monoclinic hafnium(IV) oxide (P21/c), F on the O site neighboring Ba on the Hf site, charge 0, spin 1/2, on the O site with 3 Hf at a mean 2.08 Å, about C1 symmetry, nucleus: Hf with 7 O at 2.00 to 2.76 Å, 2.76 Å from the atom with the most spin; r2SCAN on HSE06 geometries (remark: this charge is never the stable one; the isotropic part lacks core polarization); isotropic ¹⁷⁷Hf hyperfine coupling a: -14.5 MHz; axial ¹⁷⁷Hf hyperfine coupling b (A∥ = a + 2b): 0.30 MHz